Crystal; System; Method; Remark; Chemical shift of the chlorine 2p3/2 binding energy relative to chlorine bonded to hafnium in HfCl₄ vapour, corrected by adding the work function of the adsorbate-free surface [eV]
TiN(111), with a full layer of O in the places of the next N, and H on one O in three; "Cl atom (bonded to Hf; accepting an H bond from O; one of 4 alike) of intact adsorbed HfCl4, coverage 1.08 per nm²"; PBEsol ΔSCF on r²SCAN+rVV10 geometries; "not checked against measurements; an idealized termination"; -3.89